| formula | theory | remark | activation barrier from the adsorbed reactant [eV] | energy of the transition state relative to the gas-phase reactant [eV] |
|---|---|---|---|---|
| elementary step CH2CO* + * → CH2C* + O* on Ru(0001) | rev-vdW-DF2 | this method missed its lab check | 1.00 | -1.09 |